Relaxed structures from a DFT study of Ti on Hf's site next to Y on Zr's site in HfZrO4 (Pc); polar orthorhombic phase, Hf and Zr in alternate (001) planes

They can include metastable forms, forms that only their symmetry keeps from distorting, and reference structures, such as a clean host or a free molecule. Many lattices were held, and may come from another functional. Learned potentials proposed many of the starting structures, and made any amorphous part.

A supercell with the defect (23 Hf, 96 O, 1 Ti, 1 Y and 23 Zr atoms, net moment 1 μB), relaxed in HSE06:
144
Lattice="-5.2731 -10.1022 5.0861 -5.25 5.0511 -10.1482 5.2808 -5.0511 -10.1641" pbc="T T T"
Zr -0.114 -1.179 -17.764
O -1.376 -4.849 -16.49
O -1.391 0.178 -16.507
O -0.695 -2.189 -15.95
O -3.564 -7.824 -15.779
Hf -2.418 -6.155 -15.198
Hf 0.21 -3.862 -15.226
Hf -2.429 -1.176 -15.229
Ti -5.038 -9.066 -15.138
O -1.185 -4.87 -13.973
O -3.81 -0.186 -13.968
O -1.176 0.175 -13.977
O -3.819 -5.23 -13.95
O -4.596 -7.998 -13.379
O -1.926 -7.218 -13.429
O -4.543 -2.869 -13.436
O 0.727 -2.87 -13.419
O -1.91 -2.181 -13.426
Zr -2.78 -8.902 -12.673
Zr -5.398 -6.277 -12.67
Zr -0.136 -6.234 -12.68
Zr -2.779 -3.855 -12.669
Zr 2.511 -3.87 -12.694
Zr -0.137 -1.181 -12.69
Zr -2.78 1.182 -12.686
O -4.024 -10.289 -11.39
O -1.407 -9.916 -11.391
O -4.037 -5.235 -11.4
O 1.231 -5.213 -11.412
O -1.4 -4.863 -11.413
O 3.856 -4.89 -11.425
O -4.031 -0.185 -11.407
O -1.405 0.167 -11.414
O -3.348 -7.891 -10.872
O -5.988 -7.266 -10.866
O -0.713 -7.24 -10.884
O -3.337 -2.853 -10.875
O 2.004 -2.847 -10.86
O -5.974 -2.207 -10.899
O -0.687 -2.199 -10.872
O -3.344 2.207 -10.884
Hf 0.192 -8.912 -10.162
Hf 2.833 -6.221 -10.166
Hf -5.069 1.188 -10.159
Hf -2.437 -11.278 -10.135
Hf -5.067 -8.924 -10.139
Hf -2.437 -6.219 -10.143
Hf -5.08 -3.883 -10.141
Hf 0.207 -3.869 -10.143
Hf -2.439 -1.178 -10.147
O -3.811 -10.279 -8.872
O -1.175 -9.911 -8.884
O -3.793 -5.222 -8.879
O 1.479 -5.205 -8.89
O -6.406 -4.931 -8.907
O -1.161 -4.875 -8.894
O 4.144 -4.852 -8.942
O -3.823 -0.18 -8.886
O -1.185 0.17 -8.886
O -6.45 0.261 -8.892
O 0.729 -7.9 -8.367
O -1.914 -7.239 -8.352
O 0.719 -2.857 -8.357
O -1.922 -2.186 -8.354
O -7.144 -2.059 -8.407
O -4.539 2.194 -8.35
O -1.916 -12.261 -8.307
O -4.538 -7.933 -8.341
O -7.19 -7.243 -8.337
O 3.348 -7.183 -8.34
O -4.56 -2.871 -8.346
Zr -0.103 -11.276 -7.664
Zr -2.767 -8.927 -7.589
Zr 2.499 -8.891 -7.627
Zr -5.411 -6.252 -7.595
Zr -0.142 -6.234 -7.609
Zr -2.788 -3.86 -7.599
Zr 2.49 -3.853 -7.6
Y -8.03 -3.84 -7.574
Zr -5.438 -1.17 -7.634
Zr -0.158 -1.191 -7.596
Zr -2.786 1.176 -7.602
O -4.042 -10.289 -6.318
O 1.243 -10.282 -6.346
O -1.395 -10.027 -6.317
O -4.028 -5.247 -6.328
O 1.222 -5.232 -6.333
O -6.631 -4.942 -6.26
O -1.409 -4.877 -6.335
O -4.052 -0.182 -6.319
O -1.419 0.169 -6.333
O -9.381 -5.208 -6.208
O -0.507 -12.501 -5.772
O -3.337 -7.926 -5.791
O 1.92 -7.908 -5.799
O -5.985 -7.291 -5.791
O -0.727 -7.283 -5.824
O 1.904 -2.852 -5.802
O -3.398 -2.842 -5.801
O -6.124 -2.27 -5.842
O -0.741 -2.21 -5.804
O -3.347 2.195 -5.786
Hf -5.086 -8.931 -5.061
Hf 0.189 -8.932 -5.067
Hf -2.451 -6.23 -5.074
Hf -5.101 -3.901 -5.07
Hf 0.181 -3.872 -5.062
Hf -2.468 -1.176 -5.066
Hf -2.483 -11.253 -5.014
Hf -7.706 -6.246 -5.039
O -3.819 -10.28 -3.808
O -1.182 -9.939 -3.81
O -9.086 -5.224 -3.783
O -3.832 -5.229 -3.814
O -6.465 -4.87 -3.767
O -1.201 -4.881 -3.823
O -3.84 -0.182 -3.802
O -1.224 0.199 -3.813
O -1.937 -12.269 -3.26
O -4.561 -7.924 -3.27
O -7.192 -7.242 -3.26
O -1.922 -7.235 -3.287
O -4.574 -2.862 -3.283
O 0.684 -2.896 -3.251
O -1.93 -2.174 -3.279
Zr -2.777 -8.907 -2.514
Zr -5.424 -6.242 -2.509
Zr -0.154 -6.233 -2.538
Zr -2.792 -3.86 -2.538
Zr -0.16 -1.163 -2.527
O -4.049 -10.278 -1.267
O -1.421 -9.929 -1.256
O -4.058 -5.212 -1.261
O -1.413 -4.868 -1.273
O -3.359 -7.895 -0.739
O -6.009 -7.255 -0.722
O -3.365 -2.835 -0.737
O -0.739 -2.209 -0.719
Hf -2.465 -11.272 0.025
Hf -5.091 -8.934 0.01
Hf -2.448 -6.218 -0.006
O -3.911 -10.353 1.257
O -3.834 -5.196 1.256
O -4.596 -7.855 1.71
